Computed values

Task: estimate the r2SCAN+rVV10 result for the reaction O-[C5H13O2Si]* + HfCl4 → O-HfCl3* + [C5H13O2Si]Cl* at a full inhibitor layer of trimethoxy(propyl)silane (bound by Si(nPr)(OMe)3 + H* → SiC5H13O2* + CH4O; 2.0 per nm²) on amorphous TiO2 surface with an OH density of 4.1 nm⁻² (slab cell with a surface area of 1.46 nm²) (remark: one patch of a glass that a learned potential made).
Answer: TS bond length of the reacting Si–Cl pair 2.23 angstrom, TS bond length of the reacting Hf–O pair 2.06 angstrom, TS bond length of the reacting Si–O pair 2.16 angstrom and TS bond length of the reacting Hf–Cl pair 2.57 angstrom

Task: estimate the r2SCAN+rVV10 result for the reaction O-[C6H15Si]* + MoCl5 → O-MoCl4* + [C6H15Si]Cl at a full inhibitor layer of (tert-butyl)(dimethylamino)dimethylsilane (bound by SiMe2(tBu)(NMe2) + H* → SiC6H15* + C2H7N; 2.1 per nm²), less one molecule per cell, on amorphous SiO2 surface with an OH density of 4.1 nm⁻² (slab cell with a surface area of 1.45 nm²) (remark: one patch of a glass that a learned potential made; the slab has a lower form).
Answer: TS bond length of the reacting Si–Cl pair 3.25 angstrom, TS bond length of the reacting Mo–O pair 2.06 angstrom, TS bond length of the reacting Si–O pair 2.50 angstrom and TS bond length of the reacting Mo–Cl pair 2.39 angstrom